At the LDA level, Ga2BP3 (P3m1) shows a polycrystalline transverse sound velocity of 4.126 km s⁻¹ and a Debye temperature from elastic constants of 532.1 K.
At the GGA-PBEsol level, Ca3SeC3 (P-6m2) (uniaxial strain ε = -1.5% along [0001]) shows a strain energy of 2.024 meV/atom and a uniaxial stress (tension positive) of -1.905 GPa.
At the HSE level, Cu3SbSe4 (I-42m) shows a near-Fermi-level density of states (DOS, window half-width ≈ 0.2 eV) of 0.059 states/eV per atom.
At the PET-MAD-S 1.6 (machine-learned potential) level, NbSe (P63/mmc) shows a volume per atom of 17.6 Å^3/atom.